| crystal | symmetry | functional | bulk modulus [GPa] | measured |
|---|---|---|---|---|
| CsCl-type YMg | - | DFT (r2SCAN) | 44 | bulk modulus 42 GPa (Voigt average from measured stiffnesses) |
| monoclinic PtSnSe4 | P2/m | r²SCAN+rVV10 | 40 | - |